Calculated properties

Q: What does hybrid DFT (HSE06) give for AlBAs2 (space group P-4m2, No. 115)?
A: The calculated energy gap is 1.20 eV.

Q: What does revTPSS give for InAlPSb (space group Pmc21, No. 26)?
A: The calculated energy gap is 0.59 eV.

Q: What does hybrid DFT (HSE06) give for K2Na2Cu4Te3Se (space group Cm)?
A: The calculated energy gap is 1.22 eV.

Experiment gives Zr2Ga (I4/mcm) a band gap of 0 eV (C16, a metal, no gap).
Task: estimate the HISS result for Zr2Ga (space group I4/mcm, No. 140).
Answer: calculated energy gap 0.00 eV